[r2SCAN] Ca3O4Ta [#221]: bulk modulus = 152 GPa
[rev-vdW-DF2] InCl [Cmcm]: bulk modulus = 17 GPa
[SevenNet-0 (machine-learned potential)] I2Li2Na2O [#139]: bulk modulus = 21 GPa
[PET-OMat-S (machine-learned potential)] ordered Mn3Ga0.5Al0.5 [#65]: bulk modulus = 126 GPa